Calculated properties

We ran DFT (PBEsol) on PtCu6Zn (space group P4/mmm) and found that its DOS within ~0.4 eV of EF is 0.286 states/eV per atom.

We ran DFT (PBEsol) on a Nb(V) center (site 3 of 3) in V5S8 (space group C2/m) (site fraction 1/10) and found that its substitution energy E_sub is -0.2 eV.